Calculations on an O atom (bonded to 2 In, 1 Ga and 1 Zn at 1.90 to 2.28 Å) in amorphous InGaZnO4 (cooled at 270 K/ps) (defect-free, quenched sample 8) with r²SCAN (remark: such values missed their lab check; a learned potential made the glass) yield a quadrupole coupling C_Q of ¹⁷O of 1.23 MHz and a field-gradient asymmetry η of 0.80.